Simulation summary

hexagonal AlMn$_{3}$Nb$_{2}$ in P6$_{3}$/mmc, no. 194, (10$\bar{1}$0) surface plane, 8.3 Å thick; HSE; calculated band gap: 0.00 eV
tetragonal AgTi$_{3}$ in P4/nmm, no. 129; HSE; calculated band gap: 0.00 eV